Calculated properties

With DFT-r2SCAN, we obtain for the (112̄0) In₄NPAs₂ surface [No. 160] (6.1 Å film) an electron affinity of 4.40 eV.

With DFT-HSE06, we obtain for the (100) surface of GeSc2Te4 [I-4m2] (5.8 Å film) an electron affinity of 3.85 eV.

Calculations on the (112̄0) facet of copper silver bromide CuAgBr₂ [No. 160] (8.1 Å film) with DFT-PBEsol yield an electron affinity of 4.31 eV.

When SiO2 (phase not stated) is measured, the electron affinity is 0.9 eV. With DFT-PBE, we obtain for the (0001) facet of low quartz (SiO₂) (9.1 Å film) an electron affinity of 4.55 eV.

Calculations on the (112̄0) facet of magnesium cadmium sulfide MgCdS₂ [No. 156] (4.0 Å film) with r2SCAN+D4 yield an electron affinity of 3.32 eV.

With HSE06@PBE, we obtain for the (001) facet of cerussite (PbCO₃) (17.1 Å film) an electron affinity of 2.31 eV.

With DFT-PBEsol, we obtain for the (112̄0) ZnGeN₂ surface [No. 156] (7.9 Å film) an electron affinity of 5.03 eV.

With DFT (LDA), we obtain for the (001) GeSiO₄ surface [No. 4] (7.0 Å film) an electron affinity of 5.50 eV.